Calculated properties

Mg4MnO5 in I4/m, temperature: 300 by r²SCAN+U → 4-phonon to total scattering rate ratio τ_4ph⁻¹/τ_tot⁻¹ for heat-carrying modes (phonon BTE, r2SCAN+U, 300 K) 6.2 %, MFP above which phonons contribute half of κL at 300 K from the Boltzmann transport equation with r²SCAN+U 83.8 nm
CuO₂Pt in No. 53, temperature: 300 by r²SCAN+U → 4-phonon to total scattering rate ratio τ_4ph⁻¹/τ_tot⁻¹ for heat-carrying modes (phonon BTE, r2SCAN+U, 300 K) 13.9 %, MFP above which phonons contribute half of κL at 300 K from the Boltzmann transport equation with r²SCAN+U 194.7 nm, enhancement of lattice thermal conductivity by isotopic purification at 300 K (r2SCAN+U) 2.3 %
B₂GeNiO₆ in No. 148, temperature: 300 by r²SCAN+U → 4-phonon to total scattering rate ratio τ_4ph⁻¹/τ_tot⁻¹ for heat-carrying modes (phonon BTE, r2SCAN+U, 300 K) 2.9 %, MFP above which phonons contribute half of κL at 300 K from the Boltzmann transport equation with r²SCAN+U 56.1 nm, enhancement of lattice thermal conductivity by isotopic purification at 300 K (r2SCAN+U) 3.6 %
Cs2Ni2W3O12 in P213, temperature: 300 by r²SCAN+U → 4-phonon to total scattering rate ratio τ_4ph⁻¹/τ_tot⁻¹ for heat-carrying modes (phonon BTE, r2SCAN+U, 300 K) 26.4 %, MFP above which phonons contribute half of κL at 300 K from the Boltzmann transport equation with r²SCAN+U 17.4 nm
BO₃W in No. 167, temperature: 300 by r²SCAN+U → 4-phonon to total scattering rate ratio τ_4ph⁻¹/τ_tot⁻¹ for heat-carrying modes (phonon BTE, r2SCAN+U, 300 K) 3.0 %, MFP above which phonons contribute half of κL at 300 K from the Boltzmann transport equation with r²SCAN+U 94.0 nm
spinel nickel germanate, temperature: 300 by r²SCAN+U → 4-phonon to total scattering rate ratio τ_4ph⁻¹/τ_tot⁻¹ for heat-carrying modes (phonon BTE, r2SCAN+U, 300 K) 2.9 %, MFP above which phonons contribute half of κL at 300 K from the Boltzmann transport equation with r²SCAN+U 173.4 nm, enhancement of lattice thermal conductivity by isotopic purification at 300 K (r2SCAN+U) 3.4 %
Cu₃Li₃Mg₁₅Ni₁₆O₃₈Ta in No. 146, temperature: 300 by r²SCAN+U → 4-phonon to total scattering rate ratio τ_4ph⁻¹/τ_tot⁻¹ for heat-carrying modes (phonon BTE, r2SCAN+U, 300 K) 6.2 %, MFP above which phonons contribute half of κL at 300 K from the Boltzmann transport equation with r²SCAN+U 204.2 nm
NiO₃Pt in No. 161, temperature: 300 by r²SCAN+U → 4-phonon to total scattering rate ratio τ_4ph⁻¹/τ_tot⁻¹ for heat-carrying modes (phonon BTE, r2SCAN+U, 300 K) 2.5 %, MFP above which phonons contribute half of κL at 300 K from the Boltzmann transport equation with r²SCAN+U 242.9 nm
Na₄NiO₃ in No. 9, temperature: 300 by r²SCAN+U → 4-phonon to total scattering rate ratio τ_4ph⁻¹/τ_tot⁻¹ for heat-carrying modes (phonon BTE, r2SCAN+U, 300 K) 29.0 %, MFP above which phonons contribute half of κL at 300 K from the Boltzmann transport equation with r²SCAN+U 3.8 nm
Cs₂Mo₃Ni₂O₁₂ in No. 198, temperature: 300 by r²SCAN+U → 4-phonon to total scattering rate ratio τ_4ph⁻¹/τ_tot⁻¹ for heat-carrying modes (phonon BTE, r2SCAN+U, 300 K) 26.4 %, MFP above which phonons contribute half of κL at 300 K from the Boltzmann transport equation with r²SCAN+U 23.6 nm
LiCuO2 in P63/m, temperature: 300 by r²SCAN+U → 4-phonon to total scattering rate ratio τ_4ph⁻¹/τ_tot⁻¹ for heat-carrying modes (phonon BTE, r2SCAN+U, 300 K) 9.7 %, MFP above which phonons contribute half of κL at 300 K from the Boltzmann transport equation with r²SCAN+U 52.1 nm
Mg₃O₄V in No. 221, temperature: 300 by r²SCAN+U → 4-phonon to total scattering rate ratio τ_4ph⁻¹/τ_tot⁻¹ for heat-carrying modes (phonon BTE, r2SCAN+U, 300 K) 8.4 %, MFP above which phonons contribute half of κL at 300 K from the Boltzmann transport equation with r²SCAN+U 83.0 nm
cobalt pyrovanadate in No. 14, temperature: 300 by r²SCAN+U → 4-phonon to total scattering rate ratio τ_4ph⁻¹/τ_tot⁻¹ for heat-carrying modes (phonon BTE, r2SCAN+U, 300 K) 4.3 %, MFP above which phonons contribute half of κL at 300 K from the Boltzmann transport equation with r²SCAN+U 51.4 nm
Hg₂Ni₃O₈Te in No. 212, temperature: 300 by r²SCAN+U → 4-phonon to total scattering rate ratio τ_4ph⁻¹/τ_tot⁻¹ for heat-carrying modes (phonon BTE, r2SCAN+U, 300 K) 14.6 %, MFP above which phonons contribute half of κL at 300 K from the Boltzmann transport equation with r²SCAN+U 3.1 nm
Ni₁₁O₁₂ in No. 151, temperature: 300 by r²SCAN+U → 4-phonon to total scattering rate ratio τ_4ph⁻¹/τ_tot⁻¹ for heat-carrying modes (phonon BTE, r2SCAN+U, 300 K) 3.2 %, MFP above which phonons contribute half of κL at 300 K from the Boltzmann transport equation with r²SCAN+U 41.9 nm
GaKO₇V₂ in No. 4 by r²SCAN+U → 4-phonon to total scattering rate ratio τ_4ph⁻¹/τ_tot⁻¹ for heat-carrying modes (phonon BTE, r2SCAN+U, 300 K) 28.6 %